r²SCAN on r²SCAN+rVV10 geometries predicts that a surface O atom (bonded to Si, and to Si of the adsorbate; accepting an H bond from O; 1.1 Å below the adsorbate-free surface's top heavy atom) beside reacted SiCl2 (inserted into a surface Si-O bond) on amorphous SiO2 with 4.1 OH per nm² (coverage 0.69 per nm²) (remark: one small patch, and a learned potential made the glass; the surface is metastable, as it has a lower form; other products may be lower) has a Bader charge on O in the ground state of -1.62 e and a QTAIM charge of O in the presence of the core hole, including the hole's charge of -0.92 e. r²SCAN on r²SCAN+rVV10 geometries predicts that a surface O atom (bonded to H and 2 Al, and to Zr of the adsorbate; donating 2 H bonds to O; 0.1 Å above the adsorbate-free surface's top heavy atom) beside intact adsorbed Zr(NEtMe)4 on hydroxylated α-Al2O3 (0001) facet with bridge-bonded OH at a surface concentration of 15.3/nm² (coverage 0.73 per nm²) has a Bader charge on O in the ground state of -1.51 e and a QTAIM charge of O in the presence of the core hole, including the hole's charge of -1.11 e. r2SCAN gives Au replacing Hf (Au_Hf) in baddeleyite-type HfO2 (charge -1, atom: O with 3 Hf at 2.04 to 2.16 Å, 3.0 Å from the defect) a ground-state Bader charge of O of -1.30 e and a Δq_Bader(O) relative to the pristine bulk of 0.05 e. r2SCAN predicts that an added oxygen atom in amorphous Ti37Al27C36 (in one cell, at the most stable site, with nearby atoms Al 1.75, Al 1.77, Al 1.83 Å away) (remark: a learned potential made the glass) has an O net atomic charge (Bader partitioning) of -1.75 e, an estimated oxygen partial volume v_O of 5.1 Å3 and a largest single-atom displacement in the host matrix (species: Al) of 0.56 angstrom. r²SCAN on r²SCAN+rVV10 geometries predicts that a surface O atom (bonded to 2 H and Zr; donating 2 H bonds to O; 0.6 Å above the adsorbate-free surface's top heavy atom) beside reacted HCOOH (split into CHO2 (on Zr) and H (on O)) on hydroxylated (-111) surface of monoclinic ZrO2 with 4.5 bridging OH groups per nm² (coverage 0.75 per nm²) (remark: other products may be lower) has a Bader charge on O in the ground state of -1.32 e and a QTAIM charge of O in the presence of the core hole, including the hole's charge of -1.06 e. r²SCAN on r²SCAN+rVV10 geometries gives an O atom (in C5H13AlO; bonded to C and Al, and to Si of the surface) of reacted AlMe2(OiPr) (inserted into a surface Si-Si bond) on Si(100)-(2×1), with one H on each dimer atom (coverage 0.85 per nm²) (remark: other products may be lower) a Bader charge on O in the ground state of -1.46 e, a QTAIM charge of O in the presence of the core hole, including the hole's charge of -0.88 e and a change in adsorbate Bader electron population from the ground state to the core-hole state (overestimates electron transfer) of 0.21.